Calculated properties

formula; symmetry; case; functional; remark; result; experimental value
half-Heusler TaFeSb; -; -; DFT (PBEsol); -; directionally averaged hole effective mass (harmonic mean) 0.927 m₀; -
tin sulfide SnS2; -; sheet; TPSS; -; directionally averaged hole effective mass (harmonic mean) 0.472 m₀; -
trigonal cadmium zinc selenide Cd3ZnSe4; P3m1, #156; shear strain of +1.5% between the [11-20] and [1-100] directions; WC; -; "directionally averaged hole effective mass (harmonic mean) 0.216 m₀; elastic strain energy 0.260 meV per atom; shear stress 0.210 GPa"; -
rhombohedral potassium indium sulfide KInS2; R-3m, #166; lattice parameters set to KLuS2 values; DFT (PBEsol); -; directionally averaged hole effective mass (harmonic mean) 0.679 m₀; -
orthorhombic lithium aluminum titanium oxide LiAlTi2O6; Pmm2, #25; 9 GPa; r2SCAN meta-GGA; doubtful; directionally averaged hole effective mass (harmonic mean) 1.413 m₀; -
orthorhombic RbYOSe; Pmm2, #25; -; r2SCAN meta-GGA; doubtful; directionally averaged hole effective mass (harmonic mean) 0.663 m₀; -
hexagonal Li6NAs; P-6m2, #187; -; SCAN; -; directionally averaged hole effective mass (harmonic mean) 0.481 m₀; -
orthorhombic Cs4Cl3Br; Pmmm, #47; -; RPBE; -; directionally averaged hole effective mass (harmonic mean) 1.171 m₀; -
orthorhombic scandium lead niobium oxide ScPb2NbO6; Pmm2, #25; -; DFT (PBE); doubtful; directionally averaged hole effective mass (harmonic mean) 0.615 m₀; -
rhombohedral strontium gallium zirconium oxide SrGa2ZrO6; R32, #155; -; DFT (PBE); -; directionally averaged hole effective mass (harmonic mean) 2.198 m₀; -
monoclinic Li2CdSiO4; C2/m, #12; +1.2% (001) biaxial strain; DFT (PBEsol); -; "directionally averaged hole effective mass (harmonic mean) 1.299 m₀; elastic strain energy 1.621 meV per atom; average in-plane stress (σxx + σyy)/2 (tensile > 0) 2.571 GPa"; -
GaAl2N3; Immm; -; DFT (PBEsol); -; directionally averaged hole effective mass (harmonic mean) 0.710 m₀; -
parascandolaite (KMgF3); -; -; DFT-LDA; doubtful; directionally averaged hole effective mass (harmonic mean) 2.670 m₀; -
rhombohedral Zn2SnGeO6; R3, #146; -; DFT (PBE); doubtful; directionally averaged hole effective mass (harmonic mean) 2.745 m₀; -
rhombohedral Mg5STe4; R3m, #160; -; r2SCAN meta-GGA; -; directionally averaged hole effective mass (harmonic mean) 0.542 m₀; -
tetragonal Cs2BrI; P4/mmm, #123; -; DFT (PBEsol); doubtful; directionally averaged hole effective mass (harmonic mean) 1.103 m₀; -
tetragonal YOCl; P4/nmm; -; DFT (PBE); -; directionally averaged hole effective mass (harmonic mean) 0.980 m₀; -
Zn2SeTe; P3m1; -; DFT (PBE); -; "directionally averaged hole effective mass (harmonic mean) 0.196 m₀; Hill shear modulus 23.44 GPa; VRH Young's modulus 60.50 GPa; elastic modulus C11 81.09 GPa; elastic modulus C12 34.90 GPa"; -
Mg2InGa3O8; R-3m; +1.6% biaxial strain in the (0001) plane; DFT (PBEsol); doubtful; directionally averaged hole effective mass (harmonic mean) 1.547 m₀; -
cubic HfO2; Fm-3m; -; r2SCAN+SOC; -; directionally averaged hole effective mass (harmonic mean) 0.712 m₀; -
monoclinic In4BP5; Cm, #8; +1% (001) biaxial strain; r2SCAN meta-GGA; -; "directionally averaged hole effective mass (harmonic mean) 0.169 m₀; elastic strain energy 1.697 meV per atom; average in-plane stress (σxx + σyy)/2 (tensile > 0) 1.280 GPa"; -
ilmenite-type ZnTiO3; R-3; -; DFT (PBEsol); -; directionally averaged hole effective mass (harmonic mean) 1.424 m₀; -
rock-salt GaN; Fm-3m; -; r2SCAN meta-GGA; -; directionally averaged hole effective mass (harmonic mean) 0.646 m₀; GaN (hexagonal, P63mc): hole mass 0.6 m_e (298 K)
rock-salt RbI; Fm-3m; at 3 GPa; rSCAN; -; directionally averaged hole effective mass (harmonic mean) 0.909 m₀; -
trigonal AlNO4; P3_121, #152; shear strain of +1.5% between the [0001] and [1-100] directions; r2SCAN meta-GGA; doubtful; directionally averaged hole effective mass (harmonic mean) 6.310 m₀; -
orthorhombic As2O5; Fdd2, #43; -2.4% (100) biaxial strain; DFT-LDA; -; "directionally averaged hole effective mass (harmonic mean) 2.173 m₀; elastic strain energy 3.511 meV per atom; average in-plane stress (σxx + σyy)/2 (tensile > 0) -1.713 GPa"; -
monoclinic LiBO2; -; -; r2SCAN meta-GGA; doubtful; directionally averaged hole effective mass (harmonic mean) 2.191 m₀; -
fluorite CdF2; -; -4.5% axial strain in the [110] direction; DFT (PBEsol); doubtful; directionally averaged hole effective mass (harmonic mean) 2.094 m₀; -
hexagonal magnesium zinc oxide Mg2ZnO3; P-6m2, #187; -1% (0001) biaxial strain; mBJ; -; directionally averaged hole effective mass (harmonic mean) 2.634 m₀; -
tetragonal barium calcium zirconium oxide BaCaZr2O6; I-42m, #121; -; r2SCAN meta-GGA; doubtful; directionally averaged hole effective mass (harmonic mean) 1.367 m₀; -
monoclinic YInGa2Al2Sb6; Cm, #8; -; DFT-LDA; -; directionally averaged hole effective mass (harmonic mean) 0.132 m₀; -
monoclinic indium gallium aluminum selenide In2GaAlSe6; Cm, #8; -; PBE+D3; -; directionally averaged hole effective mass (harmonic mean) 0.766 m₀; -